First-principles data

* zinc-blende MgSe (F-43m): r2SCAN+D3(BJ) cell volume per atom 26 Å3/atom
* Sc3HfGa2C2 (P3m1): LAK near-Fermi-level density of states (DOS, window half-width ≈ 0.2 eV) 0.379 states/eV per atom
* Cu2AlGaSe2Te2 (C2): SCAN+rVV10 cell volume per atom 24 Å3/atom
* Rb2PdF5 (P4/mmm): PBEsol min. optical phonon freq. at Γ (imag. as negative) 48.05 cm-1
* HgMn3Se3Te (P3m1): HSE06 (remark: not the ground state) cell volume per atom 29 Å3/atom
* InGaTe2 (P3m1): r2SCAN+D3(BJ) (remark: without LO-TO splitting) highest Γ-point phonon frequency 248 cm-1
* NaTlTe2 (P-4m2), constrained to the NaInTe2 lattice: HSE06 calculated electronic band gap 0.8 eV
* Cd5SnS5Te (P3m1): HSE06 min. optical phonon freq. at Γ (imag. as negative) 11.67 cm-1
* Zn8S6TeSe (Pm): PBEsol (remark: without LO-TO splitting) highest Γ-point phonon frequency 327 cm-1
* CaLa2Ru (R-3m): r2SCAN (remark: without LO-TO splitting) highest Γ-point phonon frequency 134 cm-1
* SrSe3 (Pc): PBEsol (remark: without LO-TO splitting) highest Γ-point phonon frequency 249 cm-1
* BaSr5Si2O10 (Fmm2), under biaxial strain of -2.4% in the (001) plane: GW (G0W0 from r2SCAN) calculated Eg (direct) 5.703 eV
* Hf4N4At3Br (Fmm2): r2SCAN+D3(BJ) formation energy from the elements -1.8 eV atom⁻¹
* InGa (P-6m2): PBEsol cell volume per atom 22 Å3/atom
* In3Al3NP5 (P3m1), +1.5% [1-100] uniaxial strain, lateral dimensions fixed: PBEsol energy difference ΔE with respect to the unstrained lattice 1.941 meV/atom, σ (uniaxial, tension positive) 1.998 GPa
* Mg2Ge (P-62m): r2SCAN near-Fermi-level density of states (DOS, window half-width ≈ 0.2 eV) 0.179 states/eV per atom, relative energy vs. the Fm-3m polymorph 101.0 meV/atom
* Hg3Be3Se4Te2 (P3m1): HSE06 electron band mass 0.09 m0
* Zr2NbTe2 (I4/mmm): r2SCAN+D3(BJ) near-Fermi-level density of states (DOS, window half-width ≈ 0.2 eV) 0.502 states/eV per atom, G_Hill 37.92 GPa, Young's modulus (Voigt–Reuss–Hill average) 93.03 GPa, elastic modulus C11 161.1 GPa, elastic modulus C12 88.97 GPa, elastic modulus C13 15.78 GPa
* lithium niobate-type ZnGeO3: r2SCAN relative energy vs. the R-3 polymorph 63.61 meV/atom
* Sc2Ag2C (R-3m): r2SCAN unit-cell parameter a 3.290 angstrom, length of lattice vector c 27.69 angstrom, mass density 6.097 g/cm3, average nearest-neighbor distance 2.496 angstrom
* Ni3PdAg (C2/c): EAM (force field) G_Hill 37.48 GPa, Young's modulus (Voigt–Reuss–Hill average) 102.6 GPa, highest Γ-point phonon frequency of the simulation cell 249.7 cm-1, enthalpy of mixing ΔH_mix from the Immm end members Pd4Ag and Ni4Ag 33.94 meV/atom, isotropic Poisson ratio (VRH) 0.369, longitudinal sound speed in the polycrystalline material 4.317 km/s
* MnAu2Ga (Fm-3m), uniaxial strain ε = -1.2% along [110]: r2SCAN near-Fermi-level density of states (DOS, window half-width ≈ 0.2 eV) 0.360 states/eV per atom, mean magnitude of the group velocity on the Fermi surface 9.345 10⁵ m/s, electron spin polarization in an energy window around EF -21.84 %, largest on-site spin moment 4.228 μB
* TaNi6Sn (P4/mmm): MACE-MPA-0 (machine-learned potential) cell volume per atom 13 Å3/atom
* Rb3BiSe4 (I-43m): PBEsol (remark: doubtful) static relative permittivity 9